{"compound": "Lu2Si2O7", "space_group": "Fd-3m", "method": "MACE-MPA-0 (machine-learned potential)", "lowest optical phonon at the zone centre (negative if imaginary) [cm⁻¹]": 33.11}
{"compound": "ordered In0.5Ga0.5N", "space_group": "P-4m2", "method": "PET-OMAD-S (machine-learned potential)", "lowest optical phonon at the zone centre (negative if imaginary) [cm⁻¹]": 140.2}
{"compound": "hexagonal Li3P", "space_group": "P63/mmc", "system": "+3% biaxial strain in the (0001) plane, other dimensions held", "method": "DFT-r2SCAN", "lowest optical phonon at the zone centre (negative if imaginary) [cm⁻¹]": 123.5}
{"compound": "Cu2InGaO5", "space_group": "P63/mmc", "method": "SevenNet-l3i5 (machine-learned potential)", "lowest optical phonon at the zone centre (negative if imaginary) [cm⁻¹]": 36.04}
{"compound": "C2CdGaSc", "space_group": "P-4m2", "method": "DFT-PBEsol", "remark": "doubtful", "lowest optical phonon at the zone centre (negative if imaginary) [cm⁻¹]": -111.5}
{"compound": "strontium stannate", "space_group": "Imma", "system": "biaxially strained by -3% in the (001) plane", "method": "rigid-ion Morse (force field)", "lowest optical phonon at the zone centre (negative if imaginary) [cm⁻¹]": 65.25}
{"compound": "Na3AuCl4", "space_group": "I4/mmm", "method": "PET-OMat-S (machine-learned potential)", "lowest optical phonon at the zone centre (negative if imaginary) [cm⁻¹]": 26.18}
{"compound": "AgCu2Sb", "space_group": "P3m1", "method": "PET-MAD-S 1.6 (machine-learned potential)", "lowest optical phonon at the zone centre (negative if imaginary) [cm⁻¹]": 24.86}
{"compound": "Ta4AlGeC2", "space_group": "P-6m2", "method": "PET-OMat-S (machine-learned potential)", "lowest optical phonon at the zone centre (negative if imaginary) [cm⁻¹]": 63.54}
{"compound": "Ni2PtPd", "space_group": "Pmmm", "method": "SevenNet-0 (machine-learned potential)", "lowest optical phonon at the zone centre (negative if imaginary) [cm⁻¹]": 73.37}
{"compound": "CN4Ta2W3", "space_group": "Cm", "method": "PET-MAD-S 1.6 (machine-learned potential)", "lowest optical phonon at the zone centre (negative if imaginary) [cm⁻¹]": 104.2}
{"compound": "ordered Cs1.5K0.5AgSb", "space_group": "Pm", "method": "DFT-PBE", "lowest optical phonon at the zone centre (negative if imaginary) [cm⁻¹]": 33.88}
{"compound": "HgNSbSi", "space_group": "P3m1", "method": "DFT-PBE", "lowest optical phonon at the zone centre (negative if imaginary) [cm⁻¹]": 37.45}
{"compound": "cadmium metastannate", "space_group": "R32", "method": "PBE+D3", "lowest optical phonon at the zone centre (negative if imaginary) [cm⁻¹]": 92.12}
{"compound": "Li2NaSb", "space_group": "Fm-3m", "system": "fixed Li2NaBi cell", "method": "DFT-PBEsol", "lowest optical phonon at the zone centre (negative if imaginary) [cm⁻¹]": 124.6}
{"compound": "rock-salt strontium sulphide", "system": "uniaxial [001] strain of +3%, laterally clamped", "method": "PET-MAD-S 1.6 (machine-learned potential)", "lowest optical phonon at the zone centre (negative if imaginary) [cm⁻¹]": 148.4}